DFT (PBEsol) predicts that ordered GaAs0.8Sb0.2 (I-4) has a Θ_D (elastic) of 314.1 K.

HSE06 hybrid DFT gives the V(Se)⁰ defect (site 4 of 5) in Be2Se5Zn3 (R3m) (calculated in a cell of 40 atoms) an average outward displacement of the defect's nearest neighbors of 0.010 Å and a largest displacement of a host atom of 0.961 Å.

DFT (PBEsol) gives the (311) surface of L12 MnPt3 (Pm-3m) (4.7 Å film) a net spin moment of 1.0 μB/atom.

HSE06 hybrid DFT predicts that a neutral Zr interstitial in YZrP2 (R-3m) (28-atom cell) has a DOS near E_F (about ±0.4 eV) of 0.315 states/eV per atom.

r2SCAN+D3(BJ)-ATM predicts that a (110) slab of Ba2CdO6Te (Fm-3m) (film thickness 8.8 Å) has a VBM depth below vacuum of 5.9 eV.

DFT (PBEsol) predicts that the Mn(V) defect in a sheet of Te4V (1 of 4 replaced) has a workfunction of 4.7 eV.

DFT (PBEsol) predicts that the V(Nb)⁰ defect in NbPd6Sn (P4/mmm) (calculated in a cell of 32 atoms) has a DOS near E_F (about ±0.4 eV) of 0.392 states/eV per atom.

r2SCAN meta-GGA predicts that a neutral O vacancy in NiTeO2 (R-3m) (32-atom cell) has an average outward displacement of the defect's nearest neighbors of -0.302 Å and a largest displacement of a host atom of 1.422 Å.

DFT-LDA gives the Li(Sn) defect in K2NiF4-type barium orthostannate (1 of 5 replaced) a net spin magnetization integrated over the cell of 3 μ_B and a largest atomic spin magnetic moment of 0.441 μ_B.

HSE06 hybrid DFT predicts that the (010) surface of Ca2NiC2 (P-3m1) (4.4 Å film) has a calculated electronic band gap of 0.0 eV.

r2SCAN meta-GGA gives a (010) slab of titanium aluminide (Pmma) (film thickness 5.8 Å) a specific surface energy of 1.7 J/m2.

r2SCAN+SOC gives the Cd(Zn)⁰ defect in Cd3Se2Te2Zn (Pmm2) (32-atom simulation cell, with respect to the elemental phases) (remark: doubtful: it includes the strain energy of another functional's geometry) an energy of formation of 0.0 eV.

DFT (PBEsol) gives a slab model of the (110) surface of GaInLaY (~8 Å thick, outermost In replaced by Tl) a workfunction of 3.5 eV.

r2SCAN+SOC predicts that the V(Zn)⁰ defect in Cu2GeS3TeZn (Cm) (32-atom simulation cell, with respect to the elemental phases) (remark: doubtful: it includes the strain energy of another functional's geometry) has an energy of formation of 1.7 eV.

SOGGA predicts that the Sb(Sn) defect in Al3La3RhSn2 (P31m) (1 of 6 replaced) has a DOS near E_F (about ±0.4 eV) of 0.498 states/eV per atom.

DFT-LDA gives a (100) slab of MoV10 (C2/m) (film thickness 10.6 Å) a DOS near E_F (about ±0.2 eV) of 1.411 states/eV per atom.